Simulation summary

Q: What does transition-state theory on r2SCAN+rVV10 with PBEsol's prefactor give for a stepped Ta(110) surface with a single Sb adatom at a close-packed step (remark: this method missed its lab check on barriers; the program warned about an electronic state; the slab's magnetism may be an artefact)?
A: The hop frequency per pathway on the terrace at 25 °C is 540000 s⁻¹, the hop frequency per pathway on the terrace at 100 °C is 1.1e+07 s⁻¹, the hop frequency per pathway on the terrace at 250 °C is 3.4e+08 s⁻¹ and the hop frequency per pathway on the terrace at 400 °C is 2.3e+09 s⁻¹.

Q: What does transition-state theory on PBEsol give for a single Rh adatom at an A-type step on Rh(111) with Zn in every other edge site (remark: the same calculation in r2SCAN+rVV10 missed its lab check on barriers; the added element's arrangement is assumed; the prefactor is assumed, and may be tenfold off)?
A: The hop frequency per pathway on the terrace at 25 °C is 1.4e+10 s⁻¹, the hop frequency per pathway on the terrace at 100 °C is 4.7e+10 s⁻¹ and the hop frequency per pathway on the terrace at 250 °C is 1.8e+11 s⁻¹.

Task: estimate the transition-state theory on RPBE result for Ti/Co(0001) (single adatom, B step, triangular microfacet) (remark: the same calculation in r2SCAN+rVV10 missed its lab check on barriers; the search for paths was incomplete; only a scale, as the barrier is under 3 kT).
Answer: hop frequency per pathway on the terrace at 400 °C 1.7e+11 s⁻¹

Task: estimate the transition-state theory on PBEsol with r2SCAN+rVV10's prefactor result for a single Co adatom at a B step (with a triangular microfacet) of Mg(0001) (remark: the same calculation in r2SCAN+rVV10 missed its lab check on barriers; the adatom is metastable, as it's lower once it enters or rearranges the surface; only a scale, as the barrier is under 3 kT).
Answer: hop frequency per pathway on the terrace at 25 °C 1.2e+11 s⁻¹, hop frequency per pathway on the terrace at 100 °C 2.1e+11 s⁻¹, hop frequency per pathway on the terrace at 250 °C 4.2e+11 s⁻¹ and hop frequency per pathway on the terrace at 400 °C 6.1e+11 s⁻¹

Task: estimate the transition-state theory on PBEsol with r2SCAN+rVV10's prefactor result for the isolated Fe adatom on Cu(111) at an A step (square microfacet) (remark: the same calculation in r2SCAN+rVV10 missed its lab check on barriers; only a scale, as the barrier is under 3 kT).
Answer: hop frequency per pathway on the terrace at 25 °C 2.4e+11 s⁻¹, hop frequency per pathway on the terrace at 100 °C 3.7e+11 s⁻¹, hop frequency per pathway on the terrace at 250 °C 6.1e+11 s⁻¹ and hop frequency per pathway on the terrace at 400 °C 8.1e+11 s⁻¹

Task: estimate the transition-state theory on PBEsol result for the isolated Nb adatom on Pt(111) at an A step (square microfacet) (remark: the same calculation in r2SCAN+rVV10 missed its lab check on barriers; the adatom is metastable, as it's lower once it enters or rearranges the surface; only a scale, as the barrier is under 3 kT).
Answer: hop frequency per pathway on the terrace at 400 °C 2.2e+11 s⁻¹

Task: estimate the transition-state theory on RPBE with PBEsol's prefactor result for the isolated Cu adatom on Hf(0001) at an A step (square microfacet) (remark: the same calculation in r2SCAN+rVV10 missed its lab check on barriers; the slab's magnetism may be an artefact; only a scale, as the barrier is under 3 kT).
Answer: hop frequency per pathway on the terrace at 400 °C 1.4e+11 s⁻¹

Q: What does transition-state theory on RPBE with PBEsol's prefactor give for Pd/Ti(0001) (single adatom, B step, triangular microfacet) (remark: the same calculation in r2SCAN+rVV10 missed its lab check on barriers; only a scale, as the barrier is under 3 kT)?
A: The hop frequency per pathway on the terrace at 400 °C is 2e+11 s⁻¹.

Q: What does transition-state theory on r2SCAN+rVV10 with PBEsol's prefactor give for a Ru monomer at a triangular-microfacet B step of Ru(0001) with every third edge atom replaced by Ta (remark: this method missed its lab check on barriers; the program warned about an electronic state; the slab's magnetism may be an artefact; the added element's arrangement is assumed)?
A: The hop frequency per pathway on the terrace at 25 °C is 300 s⁻¹, the hop frequency per pathway on the terrace at 100 °C is 32000 s⁻¹, the hop frequency per pathway on the terrace at 250 °C is 6.6e+06 s⁻¹ and the hop frequency per pathway on the terrace at 400 °C is 1.3e+08 s⁻¹.

Task: estimate the transition-state theory on PBEsol result for the isolated Ag adatom on Pd(111) at an A step (square microfacet) (remark: the same calculation in r2SCAN+rVV10 missed its lab check on barriers; only a scale, as the barrier is under 3 kT).
Answer: hop frequency per pathway on the terrace at 100 °C 8.7e+10 s⁻¹, hop frequency per pathway on the terrace at 250 °C 1.9e+11 s⁻¹ and hop frequency per pathway on the terrace at 400 °C 3e+11 s⁻¹

Task: estimate the transition-state theory on r2SCAN+rVV10 result for the isolated Mn adatom on Ir(111) at an A step (square microfacet) (remark: this method missed its lab check on barriers).
Answer: hop frequency per pathway on the terrace at 25 °C 3.2e+09 s⁻¹, hop frequency per pathway on the terrace at 100 °C 1.2e+10 s⁻¹ and hop frequency per pathway on the terrace at 250 °C 5.6e+10 s⁻¹

Task: estimate the transition-state theory on r2SCAN+rVV10 result for the isolated Ni adatom on Au(111) at an A step (square microfacet) (remark: this method missed its lab check on barriers; only a scale, as the barrier is under 3 kT).
Answer: hop frequency per pathway on the terrace at 400 °C 1.2e+11 s⁻¹